First-principles data

interstitial hydrogen near the interface between SiO2 and Si(110), 0.3 Å into the Si from interface 1, bonded to 1 Si at charge +1, bonded to 1 Si at charge -1, Fermi level at the VBM of Si, against H2 molecules by HISS (remark: one site in one model; its rebonding leaves an atom further out short of a bond; not checked against measurements) -> formation energy (charge 0) 1.48 eV
an O vacancy holding one H in amorphous SnO2, mean over sites, Fermi level at the conduction band minimum, against ½O2 and ½H2 by HSE06 (remark: a learned potential made the glass; not checked against measurements; some of its traps are shallow in r2SCAN, and may ionise in a larger cell; at some sites another trap is over 1 eV lower) -> formation energy (charge -1) 4.23 eV